Calculated properties

compound & space group & case & method & remark & result \\
\hline
In4 S5 Se1 & Pmmn, No. 59 & - & r2SCAN+rVV10 & has imaginary modes & most imaginary phonon frequency -34 cm^-1; max. phonon frequency 391 cm^-1 \\
Mg1 Ni1 Si2 & P2₁/m, No. 11 & - & r2SCAN & - & median phonon energy weighted by contribution to the resistivity at 77 K 16 meV \\
AgInGeSe4 & I-4 & - & r2SCAN and r2SCAN+rVV10 & - & optical dielectric constant 7.88; ionic part of the relative permittivity 2.91; refractive index n 2.81; n_max − n_min 0.003; electronic zero-frequency reflectivity R(0) 0.225; electronic dipole polarizability 30.2 Å³ per formula unit \\
In3 Pt2 & P3̄m1, No. 164 & - & r2SCAN & - & per-axis rms displacement of Pt atoms from equilibrium at 298 K 0.090 Å; per-axis rms displacement of In atoms from equilibrium at 298 K 0.089 Å \\
Mn1 Nb4 O12 & P1, No. 1 & for T = 600 K & r2SCAN+U & - & κ_lat (a axis) 2.8 W/(m·K); lattice thermal conductivity κ_l in the b direction 2.8 W/(m·K); lattice part of the thermal conductivity along c 2.3 W/(m·K) \\
Cl2 Li5 N1 & R3̄m, No. 166 & for T = 300 K & r2SCAN & - & phonon frequency below which 50% of the heat is carried for a grain size of 100 nm 114 cm^-1; phonon frequency below which 90% of the heat is carried for a grain size of 100 nm 276 cm^-1 \\
AgAlSnTe4 & I-4 & - & r2SCAN+rVV10 and r2SCAN & - & phonon frequency ω of the mode with the highest Raman intensity 126 cm^-1; area percentage of the strongest Raman peak 33; differential Raman cross section per unit volume of the strongest line 25000 ×10⁻⁹ per cm per sr; spectrally integrated Raman efficiency (all bands) 74000 ×10⁻⁹ per cm per sr; average electronic permittivity ε_el 9.63 \\
Ruddlesden–Popper Ba₃Zr₂O₇ & - & n-type conduction & r2SCAN with spin–orbit coupling & - & Seebeck coefficient α for a doping density of 1e+18/cm³ at 600 K -560 μV/K; Seebeck coefficient α for a doping density of 1e+19/cm³ at 600 K -362 μV/K; Seebeck coefficient α for a doping density of 1e+20/cm³ at 600 K -174 μV/K; Seebeck coefficient α for a doping density of 1e+21/cm³ at 600 K -65 μV/K \\
HfSnO3 & R-3 & at 600 K & r2SCAN+rVV10 & - & median mean free path of heat-carrying phonons 63 nm; median group velocity v_g of the heat carriers 2.8 km/s; τ_median of heat-conducting phonons 28 ps \\
Ba2 O32 Ta15 & R3̄, No. 148 & - & r2SCAN & - & root mean square atomic displacement (Ba, ∥ c, 298 K) 0.094 Å; u_rms,⊥c(Ba, 298 K) 0.129 Å; root mean square atomic displacement (Ta, ∥ c, 298 K) 0.060 Å; u_rms,⊥c(Ta, 298 K) 0.056 Å; root mean square atomic displacement (O, ∥ c, 298 K) 0.076 Å; u_rms,⊥c(O, 298 K) 0.075 Å \\
Ag2 In2 S6 Si1 & Cc, No. 9 & - & HSE06 & - & optical dielectric constant 5.48; refractive index n 2.34; n_max − n_min 0.073; electronic zero-frequency reflectivity R(0) 0.161; electronic dipole polarizability 36.4 Å³ per formula unit \\
P4 Si1 Sn1 Zn2 & I4̄, No. 82 & for T = 300 K & r2SCAN & - & intragrain lattice thermal conductivity along a for a grain size of 100 nm 6.8 W/(m·K); κ_L ∥ b (within one 100 nm grain) 6.8 W/(m·K); intragrain lattice thermal conductivity along c for a grain size of 100 nm 5.9 W/(m·K) \\
F5 Ni1 Sb1 & P1̄, No. 2 & - & r2SCAN+U & - & per-axis rms displacement of Ni atoms from equilibrium at 0 K 0.043 Å; per-axis rms displacement of Sb atoms from equilibrium at 0 K 0.041 Å; per-axis rms displacement of F atoms from equilibrium at 0 K 0.067 Å \\
Bi1 S3 Sb1 & Pnma, No. 62 & - & r2SCAN with spin–orbit coupling & The undoped crystal's own electrons and holes change the coefficient by 10 μV/K or more up to 10¹⁸ per cm³ at 900 K, and the second set's often at heavier doping and lower temperature too. Those values hang on the gap, and on giving electrons and holes the same relaxation time. r2SCAN usually makes a gap too narrow. HSE06 gives these bands a gap of 1.39 eV & 600 K conductivity-to-relaxation-time ratio (undoped) 0.00034 ×10¹⁸ per Ω m s; 900 K conductivity-to-relaxation-time ratio (undoped) 0.018 ×10¹⁸ per Ω m s \\
Pt3 S8 Ta2 & Pbam, No. 55 & - & r2SCAN with spin–orbit coupling & The undoped crystal's own electrons and holes change the coefficient by 10 μV/K or more up to 10¹⁸ per cm³ at 600 K and up to 10¹⁹ at 900 K, and the second set's often at heavier doping and lower temperature too. Those values, of which some even have their sign reversed, hang on the gap, and on giving electrons and holes the same relaxation time. r2SCAN usually makes a gap too narrow. HSE06 gives these bands a gap of 1.15 eV & S_a (undoped, 600 K) 400 μV/K; S_a (undoped, 900 K) 101 μV/K; intrinsic S_bb(600 K) 284 μV/K; intrinsic S_bb(900 K) 177 μV/K; S_c (undoped, 600 K) -591 μV/K; S_c (undoped, 900 K) -452 μV/K \\
Cr1 Ge2 La6 S14 & P1, No. 1 & for T = 600 K & r2SCAN & - & lattice thermal conductivity 0.82 W/(m·K); monoisotopic lattice thermal conductivity 0.82 W/(m·K); lattice thermal conductivity κ_L for 100 nm grains 0.69 W/(m·K); phononic thermal diffusivity 0.48 mm²/s; C_V/V 1.71 MJ/(m³ K); heat-capacity-weighted mean anharmonic linewidth relative to frequency (%) 7.1 \\
Ge1 S1 Se3 Zr1 & Cmc2₁, No. 36 & holes & r2SCAN with spin–orbit coupling & The undoped crystal's own electrons and holes change the coefficient by 10 μV/K or more up to 10¹⁸ per cm³ at 900 K, and the second set's often at heavier doping and lower temperature too. Those values hang on the gap, and on giving electrons and holes the same relaxation time. r2SCAN usually makes a gap too narrow. HSE06 gives these bands a gap of 1.24 eV & Seebeck coefficient α for a doping density of 1e+18/cm³ at 600 K 528 μV/K; Seebeck coefficient α for a doping density of 1e+19/cm³ at 600 K 332 μV/K; Seebeck coefficient α for a doping density of 1e+20/cm³ at 600 K 153 μV/K; Seebeck coefficient α for a doping density of 1e+21/cm³ at 600 K 46 μV/K \\
2H delafossite YCuO₂ & - & - & r2SCAN & - & hole Fröhlich polaron binding energy 225 meV; large-polaron binding energy for electrons 95 meV \\
Er3Ni6Ga2 & Im-3m & - & r2SCAN & - & resistivity temperature coefficient α at 300 K 0.36 % per K; resistivity ρ at T = 77 K 15 uOhm cm; lowest 8 nm nanowire resistivity among the three axes at 300 K 130 uOhm cm; current-weighted MFP at 300 K 3.9 nm; Drude scattering time τ at 300 K 11 fs; carrier thermal conductivity at 300 K according to the Wiedemann–Franz law 8.3 W/(m·K) \\
F6 Ga1 In1 Sn1 & P3m1, No. 156 & n-type conduction & r2SCAN with spin–orbit coupling & - & Seebeck coefficient α for a doping density of 1e+18/cm³ at 300 K -455 μV/K; Seebeck coefficient α for a doping density of 1e+19/cm³ at 300 K -262 μV/K; Seebeck coefficient α for a doping density of 1e+20/cm³ at 300 K -110 μV/K; Seebeck coefficient α for a doping density of 1e+21/cm³ at 300 K -43 μV/K \\
B1 Cs1 O2 & R3̄c, No. 167 & n-type conduction & HSE06 with spin–orbit coupling & - & Seebeck coefficient α for a doping density of 1e+18/cm³ at 900 K -552 μV/K; Seebeck coefficient α for a doping density of 1e+19/cm³ at 900 K -355 μV/K; Seebeck coefficient α for a doping density of 1e+20/cm³ at 900 K -171 μV/K \\
Mg2 P2 Zn1 & P3m1, No. 156 & - & r2SCAN & - & strongest infrared line wavenumber 235 cm^-1; band strength A of the most intense IR absorption 753 km/mol; sum of IR intensities 3314 km/mol; highest polar LO phonon frequency 408 cm^-1 \\
Ca1 P2 & P2₁/c, No. 14 & n-type conduction & HSE06 with spin–orbit coupling & - & Seebeck coefficient α for a doping density of 1e+18/cm³ at 900 K -712 μV/K; Seebeck coefficient α for a doping density of 1e+19/cm³ at 900 K -515 μV/K; Seebeck coefficient α for a doping density of 1e+20/cm³ at 900 K -320 μV/K; Seebeck coefficient α for a doping density of 1e+21/cm³ at 900 K -145 μV/K \\
Ga2 Mg1 N4 Si1 & I4̄2m, No. 121 & - & r2SCAN & - & slope of the CB edge energy vs. temperature at T = 300 K in a fixed cell -0.19 meV/K; zero-point renormalization of the conduction band minimum at fixed lattice parameters -122 meV; CBM renormalization at 300 K without thermal expansion -151 meV \\